Computed values

When Nb3S3SeTe2 in Cm, monoclinic is calculated with r2SCAN+D3(BJ), the density is 5.775 g/cm³, the mean distance to the nearest neighbour is 2.551 Å, the lattice constant a is 5.970 Å, the lattice constant b is 10.33 Å, the lattice constant c is 6.821 Å and the β of the conventional cell is 104.2 °.